DFT results

crystal; symmetry; theory; remark; average nearest-neighbor distance ⟨dNN⟩ [Å]; mean bond length between the Yb site and its 6 nearest neighbours [Å]
cubic Cs3YbF6; Fm-3m, no. 225; PBE; doubtful; 2.511; 2.165